First-principles data

Formula & Space group & Functional & Theoretical bandgap energy [eV] \\
\hline
tetragonal NaLiBaGeS4 & I-4 & HSE & 3.54 \\
orthorhombic Ba5Te4Se & Immm & HSE & 2.33 \\